Computed values

Crystal	Symmetry	Theory	Result
MoN4TiZr2	P3m1	vdW-DF-cx	N(E) within ~0.2 eV of EF 0.678 states/eV per atom; spin polarization near the Fermi level 0.85 %; maximum spin magnetic moment on a single atom 0.114 Bohr magnetons
AlIn3O4	Amm2	HSE06	ρ 5.410 g/cm^3; average nearest-neighbor distance ⟨dNN⟩ 2.007 angstrom; a 5.359 angstrom; unit-cell parameter b 5.353 angstrom; unit-cell edge length c 9.319 angstrom; mean nearest-neighbour (NN) distance of indium for a coordination number of 4 2.205 angstrom
strontium molybdate (SrMoO4)	Cmcm	PBEsol	computed minimum direct band gap 3.937 eV
Ta3V2	I4/mmm	PBEsol+DMFT	computed band gap 0.0 eV